{"formula": "bare cubic TaN(100), distorted versus methylated amorphous SiO2 (a model of SiOCH), with 2.8 Si-CH3 and 1.4 OH per nm²", "case": "initial uptake of bis(ethylcyclopentadienyl)ruthenium with no inhibitor, precursor supplied at 10 Pa", "xc": "transition-state theory on r2SCAN+rVV10 (no better than guessing on published processes)", "remark": "this method missed its lab check on sticking probabilities; first steps on ideal surfaces, not a film's selectivity; one patch of a glass that a learned potential made; the slab may have a lower form; this approach missed its lab check on selectivity; uptake on SiOCH may be too high; uptake on TaN(100) may be too high", "lg of the uptake rate on TaN(100) relative to that on SiOCH, at 250 °C": 15.9, "lg of the uptake rate on TaN(100) relative to that on SiOCH, at 350 °C": 12.5}